Computed values

CeAsSb [P4/nmm] by r2SCAN -> bulk modulus K 74 GPa
Zr₃Pt₄As₄ [I4̄2m, no. 121] by PET-OMat-S (machine-learned potential) -> bulk modulus K 107 GPa
Sc₂AlSb [Cmcm, no. 63], at the lattice parameters of Sc₂SnSb by PBEsol -> bulk modulus K 57 GPa
TiCr₅Tl₂ [P4̄m2, no. 115] by PET-OMat-S (machine-learned potential) -> bulk modulus K 77 GPa